Computed values

H-covered 4H-SiC(0001) face (H:Si = 1:1 in the top layer) after 1.0 H per nm² are replaced by I, reaction H(surface) + 1/2 I2(g) → I(surface) + 1/2 H2(g), 0.98 nm² slab cell | HSE06//r2SCAN+rVV10 (remark: r2SCAN+rVV10 missed its lab check on metals; on the hexagonally stacked one of this polytype's two terraces) | ΔE$_{r}$ averaged over coverage from 0 to this value -0.63 eV
F-modified monoclinic ZrO$_{2}$(001) carrying 7.5 bridging F per nm², after each of 2.8 O per nm² was replaced by 2 F, reaction O(surface) + F2(g) → 2 F(surface) + 1/2 O2(g), 1.07 nm² slab cell | rev-vdW-DF2//r2SCAN+rVV10 (remark: not checked against measurements; a rebuilt layer, which a real surface needn't reach) | ΔE$_{r}$ averaged over coverage from 0 to this value -4.54 eV
initially unpassivated, dimerized germanium (100) in the buckled p(2×2) structure, after adsorbing 0.8 sulfur atoms per nm², reaction S(g) → S(surface), 1.28 nm² slab cell | r2SCAN+rVV10 (remark: this method missed its lab check on metals) | ΔE$_{r}$ averaged over coverage from 0 to this value -4.07 eV
GaN (10$\bar{1}$0) slab with every top Ga bonded to one NH$_{2}$ and every top N to one H, after swapping 6.1 NH$_{2}$/nm² for Cl, reaction NH2(surface) + 1/2 Cl2(g) → Cl(surface) + 1/2 N2(g) + H2(g), 0.99 nm² slab cell | RPBE//r2SCAN+rVV10 (remark: not checked against measurements) | ΔE$_{r}$ averaged over coverage from 0 to this value -0.94 eV
surface obtained from clean α-Al$_{2}$O$_{3}$(1$\bar{1}$02) by exchanging 4.1 O/nm² for 2 F apiece, reaction O(surface) + F2(g) → 2 F(surface) + 1/2 O2(g), 1.22 nm² slab cell | RPBE//r2SCAN+rVV10 (remark: not checked against measurements; a rebuilt layer, which a real surface needn't reach) | ΔE$_{r}$ averaged over coverage from 0 to this value -4.94 eV
W(110) surface carrying 3.5 adsorbed iodine atoms per nm², with no termination before adsorption, reaction HI(g) → I(surface) + 1/2 H2(g), 0.85 nm² slab cell | r2SCAN+rVV10 (remark: this method missed its lab check) | ΔE$_{r}$ averaged over coverage from 0 to this value -2.68 eV
ZrN (100) surface, bare before adsorption, with 14.3 × 10¹⁴ S atoms/cm² adsorbed, reaction H2S(g) → S(surface) + H2(g), 0.84 nm² slab cell | r2SCAN+rVV10 (remark: not checked against measurements; a rebuilt layer, which a real surface needn't reach; its electronic state is in doubt; the slab may be too thin) | ΔE$_{r}$ averaged over coverage from 0 to this value -0.99 eV
restructured C54 TiSi$_{2}$(001) with 3.8 S nm⁻² adsorbed on the initially bare surface, reaction H2S(g) → S(surface) + H2(g), 1.57 nm² slab cell | RPBE//r2SCAN+rVV10 (remark: not checked against measurements; a rebuilt layer, which a real surface needn't reach) | ΔE$_{r}$ averaged over coverage from 0 to this value -1.50 eV
initially bare InP(110), after adsorbing 12.2 Br per nm², reaction HBr(g) → Br(surface) + 1/2 H2(g), 1.47 nm² cell | r2SCAN+rVV10 (remark: this method missed its lab check on metals; a rebuilt layer, which a real surface needn't reach) | ΔE$_{r}$ averaged over coverage from 0 to this value -0.90 eV
AlN(10$\bar{1}$0) whose top Al and N atoms carry one NH$_{2}$ and one H respectively, after adsorbing 8.6 HCl per nm², reaction HCl(g) → HCl(surface, split or whole), 0.93 nm² slab cell | r2SCAN+rVV10 (remark: not checked against measurements; a rebuilt layer, which a real surface needn't reach) | mean reaction energy between 6.5 nm⁻² and this coverage -1.67 eV
Nb(110) surface carrying 1.1 adsorbed bromine atoms per nm², with no termination before adsorption, reaction HBr(g) → Br(surface) + 1/2 H2(g), 0.92 nm² slab cell | rev-vdW-DF2//r2SCAN+rVV10 (remark: r2SCAN+rVV10 missed its lab check) | ΔE$_{r}$ averaged over coverage from 0 to this value -2.75 eV
initially bare tetragonal SrTiO3(001), TiO2-ended, after replacing 5.0 O per nm² by S, reaction O(surface) + 1/2 S2(g) → S(surface) + 1/2 O2(g), 1.21 nm² cell | r2SCAN+rVV10 (remark: not checked against measurements; a rebuilt layer, which a real surface needn't reach) | ΔE$_{r}$ averaged over coverage from 0 to this value 1.68 eV
α-quartz SiO$_{2}$(0001) carrying 9.7 F/nm², where 4.2 O/nm² were each replaced by 2 F, reaction O(surface) + F2(g) → 2 F(surface) + 1/2 O2(g), 1.44 nm² slab cell | r2SCAN+rVV10 (remark: not checked against measurements) | ΔE$_{r}$ averaged over coverage from 0 to this value -3.99 eV
CoSi$_{2}$(111) with an Si-Co-Si surface trilayer, originally bare, with an adsorbed O density of 8.2 atoms nm⁻², reaction 1/2 O2(g) → O(surface), 1.10 nm² slab cell | r2SCAN+rVV10 (remark: not checked against measurements; a rebuilt layer, which a real surface needn't reach) | ΔE$_{r}$ averaged over coverage from 0 to this value -3.88 eV | mean reaction energy between 3.6 nm⁻² and this coverage -4.03 eV
Au(100) surface carrying 11.9 adsorbed hydrogen atoms per nm², with no termination before adsorption, reaction 1/2 H2(g) → H(surface), 1.34 nm² slab cell | RPBE//r2SCAN+rVV10 (remark: r2SCAN+rVV10 missed its lab check) | ΔE$_{r}$ averaged over coverage from 0 to this value 0.31 eV | mean reaction energy between 8.9 nm⁻² and this coverage 0.43 eV
HBr-covered Si(111)-(2×2) adatom–rest-atom reconstruction (3.9 HBr per nm², starting from the bare surface), reaction HBr(g) → HBr(surface, split or whole), 1.53 nm² slab cell | rev-vdW-DF2//r2SCAN+rVV10 (remark: r2SCAN+rVV10 missed its lab check on metals; a rebuilt layer, which a real surface needn't reach) | ΔE$_{r}$ averaged over coverage from 0 to this value -2.59 eV | mean reaction energy between 2.0 nm⁻² and this coverage -2.49 eV